First-principles data

## Si dangling bond (backed by three O) with added OH near the interface of SiO2 on Si(001) (model 2), distance from interface 1 into the amorphous SiO$_{2}$: 2.6 Å
r²SCAN results
remark: one site in one model; the site was built around H, so may be tight; a lower structure may be missing; its depth differs with its charge; not checked against measurements
passivation reaction energy (negative if exothermic) exchanging atoms with O2 molecules and H2 molecules (Fermi level at mid-gap of Si): -5.55 eV
passivation reaction energy (negative if exothermic) from H2O, releasing 1/2 H2 (Fermi level at mid-gap of Si): -3.06 eV